Calculated properties

Q: What does r²SCAN on PBEsol geometries give for site-exchange disorder in Al5Mo [R-3c, rhombohedral] (long-range order parameter 0.74, where 1 is ordered and 0 random)?
A: The Fermi-level DOS per atom is 0.31 states/(eV atom) and the energy per atom relative to the perfect crystal is 0.082 eV per atom.

Task: estimate the PBEsol on rescaled r²SCAN geometries result for a freestanding 0.82-nm-thick (110)-oriented thin film of ruthenium monosilicide [Pm-3m, cubic] (4 atomic layers).
Answer: Fermi-level DOS per atom 0.376 states/(eV atom)

Q: What does r²SCAN on rescaled PBEsol geometries give for a free-standing 3.02 nm thick (111) film of CoAl [Pm-3m] (37 atomic layers, both faces Al-terminated)?
A: The Fermi-level DOS per atom is 0.337 states/(eV atom).

Q: What does RPBE on rescaled r²SCAN geometries give for a suspended 0.62 nm diameter [100]-oriented nanowire of tantalum arsenide [I41md, tetragonal] (6 atoms per repeat, as Ta3As3)?
A: The Fermi-level DOS per atom is 0.783 states/(eV atom).

Task: estimate the LDA on PBEsol geometries result for a random distribution of Ta on the Hf sublattice of hafnium mononitride [Fm-3m, cubic] (2.9 per 100 lattice sites, or 6% of the Hf sites).
Answer: Fermi-level DOS per atom 0.28 states/(eV atom)

Task: estimate the RPBE on rescaled r²SCAN geometries result for a suspended 1.58 nm diameter [100]-oriented nanowire of PtAl [P213, cubic] (66 atoms per repeat, as Al33Pt33).
Answer: Fermi-level DOS per atom 0.289 states/(eV atom)

Q: What does DFT-r2SCAN give for a freestanding 0.46-nm-thick (112)-oriented thin film of titanium trialuminide [I4/mmm, tetragonal] (D022 structure, 2 atomic layers) (remark: magnetic here, unlike the bulk, perhaps spuriously; functionals differ widely on its moments)?
A: The Fermi-level DOS per atom is 0.380 states/(eV atom).

Task: estimate the r²SCAN on PBEsol geometries result for a random distribution of Re on the Al sublattice of Re2Al [I4/mmm, tetragonal] (6.2 per 100 lattice sites, or 19% of the Al sites).
Answer: Fermi-level DOS per atom 0.42 states/(eV atom)

Task: estimate the PBEsol on rescaled r²SCAN geometries result for a freestanding 0.62-nm-thick (010)-oriented thin film of titanium disilicide [Fddd, orthorhombic] (with a the shortest axis and c the longest, 9 atomic layers, both faces Si-terminated and cut 0.72 Å above the next Ti layer, with 4.9 Cl atoms/nm² adsorbed in an ordered layer on the top face).
Answer: density of states at the Fermi energy per conductor atom 0.363 states/(eV atom)

Task: estimate the r²SCAN on PBEsol geometries result for randomly placed Si atoms on W sites in W2N [I41/amd] (6.2 per 100 lattice sites, or 9% of the W sites) (remark: many defects may have changed form on relaxing).
Answer: Fermi-level DOS per atom 0.43 states/(eV atom)

Task: estimate the RPBE on rescaled r²SCAN geometries result for a suspended 1.83 nm diameter [110]-oriented nanowire of rhodium aluminide [Pm-3m, cubic] (84 atoms per repeat, as Al42Rh42).
Answer: Fermi-level DOS per atom 0.370 states/(eV atom)

Task: estimate the LDA on PBEsol geometries result for randomly placed interstitial N atoms in NiAl [Pm-3m] (2.8 per 100 lattice sites).
Answer: Fermi-level DOS per atom 0.37 states/(eV atom)

Task: estimate the RPBE on rescaled r²SCAN geometries result for a freestanding 1.7-nm-thick (100)-oriented thin film of copper dialuminide [I4/mcm, tetragonal] (17 atomic layers, both faces Al-terminated and cut 1.09 Å above the next Al layer).
Answer: Fermi-level DOS per atom 0.349 states/(eV atom)

Q: What does LDA on PBEsol geometries give for randomly distributed Al vacancies in Al2Ti [Cmmm, orthorhombic] (6.2 per 100 lattice sites, or 9% of the Al sites)?
A: The Fermi-level DOS per atom is 0.66 states/(eV atom).

Task: estimate the PBEsol on rescaled r²SCAN geometries result for a freestanding 0.63-nm-thick (100)-oriented thin film of molybdenum [Im-3m, cubic] (4 atomic layers, with 10.1 F atoms/nm² adsorbed in an ordered layer on the top face).
Answer: density of states at the Fermi energy per conductor atom 0.656 states/(eV atom)

Task: estimate the DFT-PBEsol result for randomly placed P atoms on Ta sites in Ta [Im-3m] (3.0 per 100 lattice sites).
Answer: Fermi-level DOS per atom 1.2 states/(eV atom)

Q: What does PBEsol + non-self-consistent spin-orbit coupling on rescaled r²SCAN geometries give for a freestanding 1.08-nm-thick (010)-oriented thin film of platinum silicide [Pnma, orthorhombic] (6 atomic layers)?
A: The Fermi-level DOS per atom is 0.356 states/(eV atom).

Task: estimate the RPBE on rescaled r²SCAN geometries result for a suspended 0.42 nm diameter [111]-oriented nanowire of cobalt monosilicide [P213, cubic] (10 atoms per repeat, as Co5Si5) (remark: partly reconstructed from the ideal cut; a lower magnetic state may have been missed).
Answer: Fermi-level DOS per atom 0.890 states/(eV atom)

Q: What does PBEsol on rescaled r²SCAN geometries give for a freestanding 0.63-nm-thick (110)-oriented thin film of ruthenium aluminide [Pm-3m, cubic] (3 atomic layers)?
A: The Fermi-level DOS per atom is 0.953 states/(eV atom).

Q: What does DFT-r2SCAN give for a suspended 0.44 nm diameter [2-1-10]-oriented nanowire of ruthenium metal [P63/mmc, hexagonal] (3 atoms per repeat) (remark: magnetic here, unlike the bulk, perhaps spuriously)?
A: The Fermi-level DOS per atom is 0.903 states/(eV atom).

Task: estimate the DFT-r2SCAN result for a freestanding 1.82-nm-thick (110)-oriented thin film of tungsten disilicide [I4/mmm, tetragonal] (8 atomic layers).
Answer: Fermi-level DOS per atom 0.385 states/(eV atom)

Q: What does LDA on PBEsol geometries give for a random distribution of Cl on the N sublattice of dimolybdenum nitride [I41/amd, tetragonal] (12.0 per 100 lattice sites, or 36% of the N sites) (remark: the perfect host distorts too; even the perfect host changes shape in PBEsol, so it may not keep this structure; the lattice partly rebuilt itself on relaxing; a cell changed shape, which a film might not allow; not fully relaxed)?
A: The Fermi-level DOS per atom is 0.62 states/(eV atom).

Task: estimate the DFT-PBEsol result for site-exchange disorder in dinickel silicide [Pnma, orthorhombic] (long-range order parameter 0.91, where 1 is ordered and 0 random).
Answer: Fermi-level DOS per atom 0.48 states/(eV atom) and energy per atom relative to the perfect crystal 0.064 eV per atom

Task: estimate the DFT-PBEsol result for randomly placed H atoms on N sites in TaN [Fm-3m] (5.8 per 100 lattice sites, or 12% of the N sites) (remark: the perfect host distorts too).
Answer: Fermi-level DOS per atom 0.31 states/(eV atom)

Q: What does RPBE on rescaled r²SCAN geometries give for a suspended 0.77 nm diameter [111]-oriented nanowire of gold [Fm-3m, cubic] (19 atoms per repeat) (remark: partly reconstructed from the ideal cut)?
A: The Fermi-level DOS per atom is 0.379 states/(eV atom).

Q: What does r²SCAN on PBEsol geometries give for a random distribution of Al on the Zr sublattice of zirconium trialuminide [Pm-3m, cubic] (5.8 per 100 lattice sites, or 23% of the Zr sites)?
A: The Fermi-level DOS per atom is 0.35 states/(eV atom).

Task: estimate the DFT-PBEsol result for randomly distributed Ca vacancies in calcium monosilicide [Cmcm, orthorhombic] (6.2 per 100 lattice sites, or 12% of the Ca sites).
Answer: Fermi-level DOS per atom 0.32 states/(eV atom)

Q: What does RPBE on rescaled r²SCAN geometries give for a freestanding 3.07-nm-thick (111)-oriented thin film of scandium trialuminide [Pm-3m, cubic] (13 atomic layers)?
A: The Fermi-level DOS per atom is 0.345 states/(eV atom).

Task: estimate the DFT-r2SCAN result for a freestanding 1.77-nm-thick (001)-oriented thin film of niobium arsenide [I41md, tetragonal] (12 atomic layers, unlike faces with the top one Nb-terminated, with 8.3 O atoms/nm² adsorbed in an ordered layer on the top face).
Answer: density of states at the Fermi energy per conductor atom 0.207 states/(eV atom)

Q: What does DFT-r2SCAN give for a free-standing 0.72 nm thick (100) film of Cu [Fm-3m] (4 atomic layers, with 7.8 Cl atoms/nm² adsorbed in an ordered layer on the top face)?
A: The density of states at the Fermi energy per conductor atom is 0.341 states/(eV atom).

Task: estimate the DFT-PBEsol result for antisite disorder in RhSi [P213] (long-range order parameter 0.75, where 1 is ordered and 0 random) (remark: the lattice partly rebuilt itself on relaxing; not fully relaxed).
Answer: Fermi-level DOS per atom 0.33 states/(eV atom) and energy per atom relative to the perfect crystal 0.198 eV per atom

Task: estimate the DFT-r2SCAN result for a freestanding 3.09-nm-thick (10-10)-oriented thin film of osmium [P63/mmc, hexagonal] (26 atomic layers, both faces Os-terminated and cut 0.79 Å above the next layer) (remark: magnetic here, unlike the bulk, perhaps spuriously; functionals differ widely on its moments).
Answer: Fermi-level DOS per atom 0.667 states/(eV atom)